Computed values

With GAM, we obtain for Sr5Ta2Sb2O15 in P3m1 (remark: doubtful: it includes the strain energy of another functional's geometry) an energy of mixing from Sr5Ta4O15 and Sr5Sb4O15 in the P-3m1 structure of -14.55 meV/atom.